Task: estimate the hybrid DFT (HSE06) result for Ta on Zr's site next to a vacancy of O in monoclinic ZrO2 (P21/c) (charge 0, spin 1/2, on the O site with 4 Zr at a mean 2.21 Å, about C1 symmetry, nucleus: Zr with 6 O at 2.04 to 2.31 Å, 3.32 Å from the atom with the most spin) (remark: not checked against measurements).
Answer: ⁹¹Zr nuclear quadrupole coupling constant (NQCC) -28.1 MHz and electric field gradient asymmetry parameter 0.81